| Formula | Symmetry | System | Functional | Remark | Result |
|---|---|---|---|---|---|
| N_O near the a-Al2O3/a-InGaZn4O7 interface | - | 2.3 Å into the amorphous Al2O3 from interface 1, at a site bonded to 4 Al, Fermi level at the VBM of amorphous InGaZn4O7, against N2 molecules and O2 molecules | r²SCAN | one site in one model; includes a wider rearrangement of the stack; not converged with the cell's size; its depth differs with its charge; not checked against measurements | defect formation energy in charge state +2 4.09 eV |
| arsenic(III) selenide | C2/m | point defect Li(i), growth conditions chosen to minimise the dopant's formation energy, Li chemical potential -2.15 eV referenced to the element | r²SCAN+rVV10 with HSE06 band edges | a lower state may be missing; not checked against measurements | ΔEf(q = +1) with the Fermi energy at the VBM -0.03 eV; formation energy (EF = Eg/2) 0.50 eV |
| zinc-blende GaAs | F-43m | Au on Ga's site, neutral, 2 unpaired electrons | PBEsol (partly with r²SCAN force constants) + T-matrix | not checked against measurements; leaves out scattering by the defect's spin or reorientation; rough, as its electronic state depends on the k-points | lowest phonon scattering resonance frequency (sharp or broad) from phase-shift analysis 1.3 THz |
| monoclinic hafnium dioxide | P21/c | Ti(Hf)–N(i) pair, total magnetization (μB): 0 for q = -1, 1 for q = -2, metastable minimum for q = -2 | HSE06 | one charge is never the lowest (negative U); one vibration describes it poorly; such barriers missed their lab check, and real ones can be far lower | electron capture barrier Eb (classical, CCD, initial charge state q = -1) 0.11 eV; Marcus barrier height for electron trapping at the defect with charge -1 0.05 eV |